First-principles data

bcc Fe | DFT (r2SCAN) | ħω_p (intraband, unscreened): 6.99 eV | energy of the lowest-lying plasmon: 6.95 eV | plasmonic figure of merit −ε′/ε″ at 633 nm: 0.01 | total solar absorptance of an opaque surface: 40 % | daylight transmittance of a 10 nm film: 26 % | mean imaginary part of the interband dielectric function from 800 to 2500 nm: 9.7 [experimental value: plasma energy 3.94 eV (from infrared Drude fit, optical)]
Pd6CuGa2 (P4_2/mnm, No. 136) | DFT (r2SCAN) | ħω_p (intraband, unscreened): 5.42 eV | minimum unscreened ħω_p over polarizations: 5.06 eV | plasmonic figure of merit −ε′/ε″ at 633 nm: 0.45 | total solar absorptance of an opaque surface: 34 % | daylight transmittance of a 10 nm film: 27 % | spectral extent of optical hyperbolicity: 0.00 eV
Co2TaTe6 (C2/m) | r²SCAN+rVV10 | ħω_p (intraband, unscreened): 1.58 eV | minimum unscreened ħω_p over polarizations: 1.00 eV | energy of the lowest-lying plasmon: 18.36 eV | total solar absorptance of an opaque surface: 53 % | daylight transmittance of a 10 nm film: 31 % | spectral extent of optical hyperbolicity: 0.00 eV
BaMg11Zn (C2/m, No. 12) | DFT (r2SCAN) | ħω_p (intraband, unscreened): 4.11 eV | minimum unscreened ħω_p over polarizations: 3.54 eV | energy of the lowest-lying plasmon: 10.26 eV | plasmonic figure of merit −ε′/ε″ at 633 nm: 1.5 | total solar absorptance of an opaque surface: 20 % | daylight transmittance of a 10 nm film: 22 %
SrLa4P5 (Immm, No. 71) | r²SCAN+rVV10 | ħω_p (intraband, unscreened): 2.26 eV | minimum unscreened ħω_p over polarizations: 1.76 eV | energy of the lowest-lying plasmon: 10.58 eV | total solar absorptance of an opaque surface: 68 % | daylight transmittance of a 10 nm film: 56 % | spectral extent of optical hyperbolicity: 0.00 eV
MgPd3 (Fm-3m) | DFT (r2SCAN) | ħω_p (intraband, unscreened): 2.73 eV | energy of the lowest-lying plasmon: 6.90 eV | plasmonic figure of merit −ε′/ε″ at 633 nm: 0.31 | total solar absorptance of an opaque surface: 39 % | daylight transmittance of a 10 nm film: 23 % | mean imaginary part of the interband dielectric function from 800 to 2500 nm: 39
BaAg3Sn2 (C2/m) | DFT (r2SCAN) | ħω_p (intraband, unscreened): 3.67 eV | minimum unscreened ħω_p over polarizations: 2.53 eV | energy of the lowest-lying plasmon: 10.10 eV | total solar absorptance of an opaque surface: 46 % | daylight transmittance of a 10 nm film: 31 % | spectral extent of optical hyperbolicity: 0.00 eV
Nb2BeB (Amm2, No. 38) | DFT (r2SCAN) | ħω_p (intraband, unscreened): 4.66 eV | minimum unscreened ħω_p over polarizations: 3.82 eV | energy of the lowest-lying plasmon: 20.80 eV | total solar absorptance of an opaque surface: 46 % | daylight transmittance of a 10 nm film: 23 % | spectral extent of optical hyperbolicity: 0.00 eV
Y2Mg3Zn3 (R3m, No. 160) | DFT (r2SCAN) | ħω_p (intraband, unscreened): 4.64 eV | minimum unscreened ħω_p over polarizations: 4.52 eV | energy of the lowest-lying plasmon: 12.35 eV | total solar absorptance of an opaque surface: 42 % | daylight transmittance of a 10 nm film: 23 % | spectral extent of optical hyperbolicity: 0.00 eV
La4PdGa (C2/c, No. 15) | DFT (r2SCAN) | ħω_p (intraband, unscreened): 2.26 eV | minimum unscreened ħω_p over polarizations: 2.13 eV | energy of the lowest-lying plasmon: 10.78 eV | plasmonic figure of merit −ε′/ε″ at 633 nm: 0.38 | total solar absorptance of an opaque surface: 35 % | daylight transmittance of a 10 nm film: 22 %
CaPdAl2 (Cmcm, No. 63) | DFT (r2SCAN) | ħω_p (intraband, unscreened): 5.08 eV | minimum unscreened ħω_p over polarizations: 4.05 eV | energy of the lowest-lying plasmon: 13.40 eV | plasmonic figure of merit −ε′/ε″ at 633 nm: 0.24 | total solar absorptance of an opaque surface: 38 % | daylight transmittance of a 10 nm film: 34 %
ZrBi3 (Cmcm) | r²SCAN+rVV10 | ħω_p (intraband, unscreened): 3.89 eV | minimum unscreened ħω_p over polarizations: 3.19 eV | energy of the lowest-lying plasmon: 16.17 eV | total solar absorptance of an opaque surface: 39 % | daylight transmittance of a 10 nm film: 15 % | spectral extent of optical hyperbolicity: 0.00 eV
Hf3Ti (Pmm2) | DFT (r2SCAN) | ħω_p (intraband, unscreened): 3.87 eV | energy of the lowest-lying plasmon: 16.46 eV | total solar absorptance of an opaque surface: 41 % | daylight transmittance of a 10 nm film: 17 % | spectral extent of optical hyperbolicity: 0.00 eV | mean imaginary part of the interband dielectric function from 800 to 2500 nm: 34
LaCu11Al (C2/m) | DFT (r2SCAN) | ħω_p (intraband, unscreened): 4.33 eV | minimum unscreened ħω_p over polarizations: 3.55 eV | energy of the lowest-lying plasmon: 12.37 eV | plasmonic figure of merit −ε′/ε″ at 633 nm: 0.88 | total solar absorptance of an opaque surface: 30 % | daylight transmittance of a 10 nm film: 30 %
La3Co2B2N3 (I4/mmm, No. 139) | DFT (r2SCAN) | ħω_p (intraband, unscreened): 2.47 eV | minimum unscreened ħω_p over polarizations: 2.02 eV | energy of the lowest-lying plasmon: 12.45 eV | total solar absorptance of an opaque surface: 60 % | daylight transmittance of a 10 nm film: 35 % | spectral extent of optical hyperbolicity: 0.00 eV
ErRh3Si2 (P6/mmm, No. 191) | DFT (r2SCAN) | ħω_p (intraband, unscreened): 5.06 eV | minimum unscreened ħω_p over polarizations: 2.84 eV | energy of the lowest-lying plasmon: 19.17 eV | total solar absorptance of an opaque surface: 38 % | daylight transmittance of a 10 nm film: 27 % | spectral extent of optical hyperbolicity: 0.00 eV